DFT results

When the complex formed by F incorporated on the O sublattice and Ti incorporated on the Ga sublattice (F_O–Ti_Ga) in monoclinic gallium oxide (charge +1, spin 1/2, on the O site with 3 Ga at a mean 1.91 Å and the Ga site with 6 O at a mean 2.00 Å, about C1 symmetry, nucleus: Ga with 4 O at 1.82 to 1.87 Å, 3.39 Å from the atom with the most spin) is calculated with PBEsol on HSE06 geometries (remark: the isotropic part lacks core polarization), the isotropic hf interaction constant a of ⁶⁹Ga is 23.7 MHz and the dipolar hyperfine coupling T(⁶⁹Ga) (A∥ = A_iso + 2T) is 0.68 MHz.

When K incorporated on the Ga sublattice (K_Ga) in hexagonal gallium nitride (charge 0, spin 1, about Cs symmetry, nucleus: Ga with 4 N at 1.92 to 1.96 Å, 1.96 Å from the atom with the most spin, mean of 2 alike) is calculated with DD-PBE0 on HSE06 geometries (remark: the isotropic part lacks core polarization), the isotropic hf interaction constant a of ⁶⁹Ga is -37.7 MHz and the dipolar hyperfine coupling T(⁶⁹Ga) (A∥ = A_iso + 2T) is -1.25 MHz.

We ran HSE06 on Ti in an interstitial position (Ti_i) in zinc-blende gallium arsenide (charge +1, spin 3/2, about Td symmetry, nucleus: Ga with 4 As at 2.45 to 2.46 Å, 8.39 Å from the atom with the most spin, mean of 24 alike) (remark: the isotropic part lacks core polarization) and found that its isotropic hf interaction constant a of ⁶⁹Ga is 1.58 MHz and its dipolar hyperfine coupling T(⁶⁹Ga) (A∥ = A_iso + 2T) is 0.10 MHz.